Computed values

Compound  Symmetry  Functional  Remark  min. optical phonon freq. at Γ (imag. as negative) [cm⁻¹]
Ti4WCu3  P4/mmm  EAM (force field)  -  79.26
Co5Ni6Al  Immm  MACE-MPA-0 (machine-learned potential)  -  129.4
ZrW2HfC4  C2/m  MACE-MPA-0 (machine-learned potential)  -  44.81
TaSi6C3Ge4  R3m  PET-MAD-S 1.6 (machine-learned potential)  -  41.93
La2BiAsO4Te2  Amm2  DFT (PBEsol)  -  -54.90
La3Hg3Sb4  I-43d  PET-OMat-S (machine-learned potential)  -  20.94
Mo3Al  Fm-3m  DFT (r2SCAN)  -  178.3
NaCu2InTiSe4  P-42m  PET-OMat-S (machine-learned potential)  -  53.69
La2YAg3O6  C2/m  SevenNet-l3i5 (machine-learned potential)  -  51.68
VMnIrAu  Pmmm  r2SCAN+rVV10  doubtful  97.00
Al3B3Sb4As2  P3m1  PET-OMAD-S (machine-learned potential)  -  28.13
Ni4BGe  P4/mmm  DFT (PBEsol)  -  132.3